crystal, symmetry, system, functional, remark, result
o-hafnia, Pca21, "nearest-neighbor C_O–Ti_Hf pair, charge -1, spin 1/2, on the O site with 3 Hf at a mean 2.10 Å, about C1 symmetry, nucleus: O with 3 Hf at 2.04 to 2.13 Å, 2.92 Å from the atom with the most spin", PBEsol on HSE06 geometries, this charge is never the stable one; the electron may be partly the host's own, ¹⁷O isotropic hyperfine coupling constant -7.31 MHz; uniaxial hyperfine constant b of the oxygen-17 nucleus (A∥ = a + 2b) -2.66 MHz; ¹⁷O quadrupole coupling constant 1.60 MHz; atomic spin population (Voronoi partitioning) 0.017 electrons
monoclinic zirconium dioxide, P21/c, "nearest-neighbor Ge_Zr–Ge_Zr pair, charge -1, spin 1/2, about C1 symmetry, nucleus: O with 1 Ge at 1.84 Å and 2 Zr at 2.07 to 2.15 Å, 1.84 Å from the atom with the most spin", r2SCAN on HSE06 geometries, this charge is never the stable one; in a test radical the isotropic part was over 25% off the all-electron value, ¹⁷O isotropic hyperfine coupling constant -50.9 MHz; uniaxial hyperfine constant b of the oxygen-17 nucleus (A∥ = a + 2b) -13.9 MHz
HfSiO4, I41/amd, "Fe on Hf's site, charge 0, spin 3, about C1 symmetry, nucleus: O with 1 Si at 1.67 Å and 1 Hf at 2.14 Å, 2.8 Å from the atom with the most spin", PBEsol on HSE06 geometries, the ground state is unsure; not a gapped ground state in this method, ¹⁷O isotropic hyperfine coupling constant -4.15 MHz; uniaxial hyperfine constant b of the oxygen-17 nucleus (A∥ = a + 2b) -12.6 MHz; ¹⁷O quadrupole coupling constant -6.82 MHz; atomic spin population (Voronoi partitioning) 0.483 electrons
β-gallium(III) oxide, C2/m, "nearest-neighbor Al_Ga–Ca_Ga pair, charge 0, spin 1/2, on the Ga site with 6 O at a mean 2.00 Å and the Ga site with 6 O at a mean 2.00 Å, about C1 symmetry, nucleus: O with 2 Ga at 1.87 to 1.88 Å and 1 Al at 1.90 Å, 2.6 Å from the atom with the most spin", DD-PBE0 on HSE06 geometries, -, ¹⁷O isotropic hyperfine coupling constant -16.0 MHz; uniaxial hyperfine constant b of the oxygen-17 nucleus (A∥ = a + 2b) -12.3 MHz; ¹⁷O quadrupole coupling constant 5.86 MHz; atomic spin population (Voronoi partitioning) 0.069 electrons